Calculated properties

* missing nitrogen atom near the interface of Al$_{0.5}$Ga$_{0.5}$N coherently grown on GaN(0001), 3.6 Å inside GaN from its N-polar (000-1) interface with Al$_{0.5}$Ga$_{0.5}$N (interface 2), bonded to 4 Ga: TASK (remark: one site in one model; shallow levels aren't counted) preferred charge state in the p-type limit (Fermi level at the GaN VBM) 1 e, charge state with the lowest formation energy for E$_F$ at the CBM of GaN -1 e
* N vacancy near the SiO$_2$/polar-GaN interfaces, 3.2 Å inside GaN from its N-polar (000-1) interface with SiO$_2$ (interface 2), bonded to 4 Ga: r²SCAN (remark: one site in one model; shallow levels aren't counted) preferred charge state in the p-type limit (Fermi level at the GaN VBM) 3 e, charge state with the lowest formation energy for E$_F$ at the CBM of GaN -1 e
* O on N's site with added H near the interface of pseudomorphic Al0.25Ga0.75N on GaN(0001), 3.4 Å into the Al0.25Ga0.75N from interface 1, the Ga face, (0001), of GaN against Al0.25Ga0.75N: TASK (remark: one site in one model; shallow levels aren't counted; its depth differs with its charge) preferred charge state in the p-type limit (Fermi level at the GaN VBM) 2 e, charge state with the lowest formation energy for E$_F$ at the CBM of GaN 0.00 e
* an N vacancy with added 2 H near the interface of Si3N4 on the polar faces of GaN, 6.0 Å into the GaN from interface 2, the N face, (000-1), of GaN against Si3N4: HSE (remark: one site in one model; shallow levels aren't counted; its depth differs with its charge) preferred charge state in the p-type limit (Fermi level at the GaN VBM) 3 e, charge state with the lowest formation energy for E$_F$ at the CBM of GaN -1 e
* nitrogen vacancy near the Al$_2$SiO$_5$/GaN(0001) interface, 4.1 Å into GaN from interface 1, Ga-face GaN (0001) / Al$_2$SiO$_5$, 4-fold Ga coordination: HISS (remark: one site in one model; shallow levels aren't counted) preferred charge state in the p-type limit (Fermi level at the GaN VBM) 3 e, charge state with the lowest formation energy for E$_F$ at the CBM of GaN -1 e
* interstitial H near the HfO$_2$/GaN(0001) interface, 4.6 Å from interface 2 into the amorphous HfO$_2$ layer, N-polar GaN(000-1) in contact with a-HfO$_2$, +1 charge state bonded to 1 O, -1 charge state bonded to 3 Hf: TASK (remark: one site in one model; shallow levels aren't counted) preferred charge state in the p-type limit (Fermi level at the GaN VBM) 1 e, charge state with the lowest formation energy for E$_F$ at the CBM of GaN -1 e
* C on Ga's site with added H near the interface of Al2O3 on GaN(0001), d = 5.9 Å into GaN, interface 1: Ga-polar GaN(0001)/Al$_2$O$_3$: r²SCAN (remark: one site in one model; shallow levels aren't counted; the passivant doesn't stay bonded at the defect) preferred charge state in the p-type limit (Fermi level at the GaN VBM) 2 e, charge state with the lowest formation energy for E$_F$ at the CBM of GaN 0.00 e